{"formula": "gaseous ReO⁺", "case": "quintet, cation of: rhenium monoxide", "xc": "ωB97M-V//ωB97X-D3(BJ)", "remark": "a ground state's spin is unsure", "quintet-to-triplet electronic energy change [eV]": 0.00}
{"formula": "elementary step CH3CCHCCH* + * → CH3CCH* + CHC* on Si-terminated NiSi2(111)", "xc": "optB88-vdW//rev-vdW-DF2", "remark": "the same calculation in rev-vdW-DF2 missed its lab check", "E_TS − E_IS, with the adsorbed reactant as initial state [eV]": 1.89}
{"formula": "NH adlayer on the Co(0001) surface", "case": "cell cross-section 0.85 nm^2", "xc": "rev-vdW-DF2", "φ (coverage 1.2 nm⁻²) [eV]": 4.87, "average net Bader charge on each adsorbate at 1.2 nm^-2 [e]": -0.68, "φ (coverage 4.7 nm⁻²) [eV]": 3.85, "average net Bader charge on each adsorbate at 4.7 nm^-2 [e]": -0.70, "φ (coverage 7.1 nm⁻²) [eV]": 3.27, "average net Bader charge on each adsorbate at 7.1 nm^-2 [e]": -0.67}
{"formula": "hexagonal GaN", "case": "point defect Pb_Ga, total spin moment of 1 μB in the 0 charge state and 0 μB in the -1 charge state", "xc": "hybrid DFT (HSE06)", "acceptor ionization energy (-/0) [eV]": 3.10, "(-/0) thermodynamic transition level below the conduction band edge [eV]": 0.11}
{"formula": "gas-phase dissociation ZnMe(NMe2)⁺ → ZnMe⁺ + NMe2", "xc": "ωB97M-V//ωB97X-D3(BJ)", "remark": "not checked against measurements; a structure keeps a stray imaginary mode", "ΔE of dissociation at 0 K [eV]": 2.87}
{"formula": "Zn-Zr co-doped wurtzite AlN with 8.33% Zn and 8.33% Zr on the cation sites", "case": "(0001) film, biaxial strain ε = -2%, one quasi-random cation arrangement in an Al40Zn4Zr4N48 cell", "xc": "r²SCAN+rVV10", "remark": "not checked against measurements", "a-axis lattice parameter [angstrom]": 3.101, "c-axis lattice parameter [angstrom]": 5.082}
{"formula": "oxygen-deficient Ga-doped rutile TiO2 (2 Ti-site Ga and 1 O vacancy in 8 f.u.)", "case": "pseudomorphic (101) film on MoO2, lowest-energy arrangement identified, space group P1, parent rutile axes, single-domain constant-strain response at 0 K", "xc": "DFT (LDA)", "remark": "the same calculation in r2SCAN+rVV10 missed its lab check; for one orientation of the dopants; undoped rutile TiO2 comes out much too soft", "static relative permittivity ε_r (lowest principal value)": 50.9, "intermediate principal static dielectric constant": 73.9, "highest principal value of the static permittivity tensor": 130}
{"formula": "Ni(CO)4_ad on the NiAl(110) facet terminated by both Al and Ni and already bearing CO at a surface density of 6.4 nm⁻²", "case": "cell cross-section 0.94 nm^2", "xc": "rev-vdW-DF2", "remark": "this method missed its lab check on clean surfaces; it binds differently on the clean surface", "change in E_ads with respect to the pristine surface (positive = less strongly bound) [eV]": 0.21}
{"formula": "gas-phase dissociation SnCl2(OiPr)⁺ → SnCl(OiPr) + Cl⁺", "xc": "ωB97M-V//ωB97X-D3(BJ)", "remark": "not checked against measurements; the ion is at best metastable", "ΔE of dissociation at 0 K [eV]": 6.72}
{"formula": "free pair of neutral chromium and tin atoms", "case": "lowest electronic state found, relative to the separated-atom limit", "xc": "scalar-relativistic PBE0", "remark": "not checked against measurements", "interatomic potential energy U(r) at r = 1.3 Å [eV]": 46.93, "interatomic potential energy U(r) at r = 1.4 Å [eV]": 30.65, "interatomic potential energy U(r) at r = 1.5 Å [eV]": 19.89, "interatomic potential energy U(r) at r = 1.6 Å [eV]": 12.80, "interatomic potential energy U(r) at r = 1.8 Å [eV]": 4.928, "interatomic potential energy U(r) at r = 2 Å [eV]": 1.407}
{"formula": "monoclinic HfO2", "case": "point defect Ti_i, charge +3, spin 1/2, about C1 symmetry, nucleus: O with 1 Ti at 1.95 Å and 3 Hf at 2.13 to 2.23 Å, 1.95 Å from the atom with the most spin", "xc": "DD-PBE0 on HSE06 geometries", "Fermi contact hyperfine coupling a_iso of ¹⁷O [MHz]": -2.04, "oxygen-17 anisotropic hyperfine constant b, defined by A∥ = a + 2b [MHz]": -6.90, "nuclear quadrupole coupling constant of ¹⁷O [MHz]": -0.76, "net spin within the atom's Voronoi cell [electrons]": 0.045}
{"formula": "monoclinic ZrO2", "sg": "P2_1/c", "case": "point defect F_i, total spin moment of 1 μB in the 0 charge state and 0 μB in the -1 charge state, with a metastable structure in the -1 charge state", "xc": "HSE06 + one-dimensional multiphonon theory", "remark": "such values missed their lab check badly, and real capture can be far faster", "direct nonradiative multiphonon electron capture cross section at T = 300 K, initial charge state 0 [cm²]": 4.3e-20, "direct nonradiative multiphonon electron capture cross section at T = 150 K, initial charge state 0 [cm²]": 3.9e-21, "direct nonradiative multiphonon electron capture cross section at T = 450 K, initial charge state 0 [cm²]": 2.9e-19, "electron capture coefficient C_n at 300 K by direct multiphonon capture, initial charge state 0 [cm³/s]": 2.9e-13, "apparent activation energy for thermally activated electron capture, from σ_n(T) near 300 K, capture at charge 0 [eV]": 0.12}
{"formula": "amorphous InGaZnO4 of low density (4.75 g/cm³)", "case": "O atom (bonded to 1 Ga and 2 Zn at 1.81 to 1.93 Å), defect-free, quenched sample 8", "xc": "LAK on r²SCAN geometries", "remark": "such values missed their lab check; a learned potential made the glass", "¹⁷O C_Q [MHz]": 4.77}
{"formula": "Al(N(CH3)3) adsorbed on Al-terminated Al3Ti(110)", "xc": "rev-vdW-DF2", "remark": "this method missed its lab check", "formation energy referenced to solid Al and gas-phase CH4, NH3 and H2 [eV]": 1.77}
{"formula": "glassy AlF3", "case": "reaction Al(hfac)2* + F* → Al vacancy + AlF(hfac)2(g) at a top Al atom (originally bonded to 5 F), 1.39 nm^2 surface supercell", "xc": "r²SCAN+rVV10", "remark": "not checked against measurements; crowded by its periodic images; one site of one small amorphous model", "etch product desorption energy [eV]": 3.97}
{"formula": "an N vacancy near the interface of pseudomorphic Al0.25Ga0.75N on GaN(0001)", "case": "6.2 Å into the GaN from interface 2, the N face, (000-1), of GaN against Al0.25Ga0.75N, at a site bonded to 4 Ga", "xc": "HISS", "remark": "one site in one model; the same calculation in HSE06 missed its lab check", "defect effective U parameter centered on charge state +2 [eV]": -0.06, "defect effective U parameter centered on charge state +1 [eV]": 2.77, "defect effective U parameter centered on charge state 0 [eV]": 0.06}
{"formula": "free pair of neutral niobium and silver atoms", "case": "lowest electronic state found, unrestricted calculation", "xc": "scalar-relativistic Hartree-Fock", "remark": "unlike r2SCAN's", "net number of unpaired electrons at 0.4 Å": 4, "net number of unpaired electrons at 0.45 Å": 4, "net number of unpaired electrons at 1.3 Å": 6, "net number of unpaired electrons at 1.4 Å": 6, "net number of unpaired electrons at 1.5 Å": 6}
{"formula": "amorphous In-Ga-Zn oxide (In:Ga:Zn = 1:4:1)", "case": "Ga atom (bonded to 5 O; 2.34 Å from the defect) at an O vacancy holding one H (charge +1; as H on metal; the missing O was bonded to 3 Ga; nearest metals Ga at 1.8 Å, Ga at 2.3 Å, Ga at 2.8 Å, Ga at 3.0 Å and Ga at 3.1 Å)", "xc": "LAK on r²SCAN geometries", "remark": "such values missed their lab check; a learned potential made the glass", "⁷¹Ga NMR quadrupolar coupling parameter C_Q [MHz]": 22.5}
{"formula": "a-In–Ga–Zn–O with cation ratio In:Ga:Zn = 5:1:6", "case": "O atom (bonded to 2 In and 2 Zn; 3.56 Å from the defect) at an O vacancy holding one H (charge +1; as H on metal; the missing O was bonded to 2 In and 2 Zn; nearest metals Zn at 2.0 Å, In at 2.3 Å, Zn at 2.4 Å, In at 2.5 Å and Zn at 2.9 Å)", "xc": "HSE06 on r²SCAN geometries", "remark": "such values missed their lab check; a learned potential made the glass", "¹⁷O C_Q [MHz]": 3.87}
{"formula": "gas-phase dissociative ionization e⁻ + AlCl3(thf) → AlCl2(thf) + Cl⁺ + 2 e⁻", "case": "thf: tetrahydrofuran", "xc": "r²SCAN-D4//ωB97X-D3(BJ)", "remark": "not checked against measurements", "thermochemical threshold at 0 K [eV]": 18.31}
{"formula": "cyclo[C(CH2CH3)CH(O)CHCHCHCH]* + O* → cyclo[C(CH2CH2)CH(O)CHCHCHCH]* + OH* on Ru(10-15)", "xc": "r²SCAN+rVV10//rev-vdW-DF2", "remark": "the same calculation in rev-vdW-DF2 missed its lab check", "E_TS − E_IS, with the reactants adsorbed separately as the initial state [eV]": 1.69}
{"formula": "silylation channel of the gas-phase SiH3N(CH3)2 + SiHCl3 reaction leading to SiH3SiCl3 + HN(CH3)2", "xc": "PW6B95-D3(BJ)//ωB97X-D3(BJ)", "remark": "not checked against measurements; DFT didn't confirm the whole path", "H(TS) − ΣH(isolated starting reactants) at 298 K for step 1 of 2 on the singlet path [kJ/mol]": 110.4}
{"formula": "beta-Si3N4", "case": "V_N-Si_N associate, on N bonded to 3 Si at 1.73 Å on average and N bonded to 3 Si at 1.74 Å on average, magnetization 0 μB per cell at charge +2 and 1 μB per cell at charge +1, not the lowest-energy form at charge +1", "xc": "DFT (r2SCAN)", "ΔQ in the one-dimensional configuration coordinate diagram (+2/+1) [amu^½ Å]": 2.10, "max. atomic displacement, +2/+1 [angstrom]": 0.24}
{"formula": "w-ZnO:Mg with Mg at 50% of cation sites", "case": "biaxially strained (+3%) (0001) film, single Zn24Mg24O48 SQS, coherent polarization reversal through the layered hexagonal phase", "xc": "r²SCAN+rVV10", "remark": "not checked against measurements", "polarization switching barrier [meV per formula unit]": 23.6, "energy difference between the reversed and initial states at fixed dopant positions [meV per formula unit]": 0.1}